DFT results

At the LDA level, SnSi2O6 [C2, No. 5] (+1% [100] uniaxial strain) shows a longest Si bond length in the first coordination shell of 1.634 Å and a mean transverse strain ε_trans of -0.339 %. According to PBE, Ni4SiGe3 [Pm, No. 6] (ε_biax = +1% in the (010) plane) has a longest Si bond length in the first coordination shell of 2.466 Å and a strain component in the direction normal to (010) of -1.210 %. At the PBEsol level, Si6C5Ge [Cm] (-3% biaxial strain in the (010) plane) shows a longest Si bond length in the first coordination shell of 2.221 Å and a strain component in the direction normal to (010) of 1.812 %. According to PBE, Na2AlInSi4O12 [C2, No. 5] (ε_biax = +1.2% in the (001) plane) has a longest Si bond length in the first coordination shell of 1.672 Å and a strain component in the direction normal to (001) of -0.569 %. According to PBE, IrPtSi2 [P2_1/m, No. 11] (ε_biax = -1.2% in the (001) plane) has a longest Si bond length in the first coordination shell of 2.707 Å and a strain component in the direction normal to (001) of 1.037 %. At the r2SCAN level, FeB-type TiSi (-1.6% [010] uniaxial strain) shows a longest Si bond length in the first coordination shell of 2.774 Å and a mean transverse strain ε_trans of 0.475 %. At the PBEsol level, C49 TiSi2 [Cmcm] (+1.5% biaxial strain in the (001) plane) shows a longest Si bond length in the first coordination shell of 3.138 Å and a strain component in the direction normal to (001) of -0.784 %. According to PBEsol, Si5CGe4 [Imm2, No. 44] (ε_biax = +1.5% in the (001) plane) has a longest Si bond length in the first coordination shell of 2.391 Å and a strain component in the direction normal to (001) of -1.211 %.